First-principles data

Compound & Symmetry & Functional & Result \\
\hline
lanthanum palladium germanide La$_{3}$Pd$_{7}$Ge$_{2}$ & I4/mmm & DFT-r2SCAN & maximum ρλ over the transport axes 30.5 ×10⁻¹⁶ Ω m² \\
barium magnesium iridium silicide BaMgIrSi & P4/nmm & DFT-r2SCAN & maximum ρλ over the transport axes 103 ×10⁻¹⁶ Ω m² \\
strontium gallium germanide Sr$_{2}$Ga$_{3}$Ge & Fmmm & DFT-r2SCAN & maximum ρλ over the transport axes 60.8 ×10⁻¹⁶ Ω m² \\
intermetallic WIrZn & P4/nmm & DFT-r2SCAN & maximum ρλ over the transport axes 27.3 ×10⁻¹⁶ Ω m² \\
YMnGa2 & Cmcm & DFT-r2SCAN & maximum ρλ over the transport axes 24.6 ×10⁻¹⁶ Ω m²; degree of transport spin polarisation 0.0 % \\
intermetallic Mn$_{3}$Pd$_{4}$Ga & I4/mmm & DFT-r2SCAN & maximum ρλ over the transport axes 19.0 ×10⁻¹⁶ Ω m²; degree of transport spin polarisation 25 % \\
intermetallic RhIr$_{2}$Zn & C2/m & DFT-r2SCAN & maximum ρλ over the transport axes 14.7 ×10⁻¹⁶ Ω m² \\
intermetallic ZrFe$_{3}$ & P6$_{3}$/mmc & DFT-r2SCAN & maximum ρλ over the transport axes 19.5 ×10⁻¹⁶ Ω m²; degree of transport spin polarisation -3 % \\
Sr2NiBiN & P4/mmm & DFT-r2SCAN & maximum ρλ over the transport axes 238 ×10⁻¹⁶ Ω m² \\
intermetallic SrAgZn$_{2}$ & Pmn2$_{1}$ & DFT-r2SCAN & maximum ρλ over the transport axes 52.0 ×10⁻¹⁶ Ω m² \\
intermetallic Mg$_{4}$Ag$_{5}$Au & C2/m & DFT-r2SCAN & maximum ρλ over the transport axes 11.5 ×10⁻¹⁶ Ω m² \\
intermetallic La$_{3}$Zn$_{2}$Ga & Cmmm & DFT-r2SCAN & maximum ρλ over the transport axes 21.8 ×10⁻¹⁶ Ω m² \\
AuYGeTe$_{3}$ & Cmcm & r2SCAN+rVV10 & maximum ρλ over the transport axes 159 ×10⁻¹⁶ Ω m² \\
Cr2Pd2C & R-3m & DFT-r2SCAN & maximum ρλ over the transport axes 41.6 ×10⁻¹⁶ Ω m² \\
intermetallic Ta$_{2}$Pd$_{3}$Pt$_{4}$ & C2/m & DFT-r2SCAN & maximum ρλ over the transport axes 25.6 ×10⁻¹⁶ Ω m² \\
Ca6Zn2In & Immm & DFT-r2SCAN & maximum ρλ over the transport axes 46.2 ×10⁻¹⁶ Ω m²; degree of transport spin polarisation 17 % \\